Simulation summary

Compound & Functional & Remark & Scatter (one standard deviation) among sites beside voids of the barrier for the easiest single jump of N$_2$ to another position in charge state 0 [eV] \\
\hline
molecular N$_2$ trapped interstitially in an amorphous In/Ga/Zn oxide, In:Ga:Zn = 1:1:2 & r2SCAN & a learned potential made the glass; not checked against measurements; a lower hop is often missed; one hop doesn't show how mobile it is & 0.58 \\
interstitial molecular N$_2$ in low-density amorphous InGaZnO$_4$ (ρ = 5.53 g/cm³) & r2SCAN & a learned potential made the glass; not checked against measurements; a lower hop is often missed; one hop doesn't show how mobile it is & 0.95 \\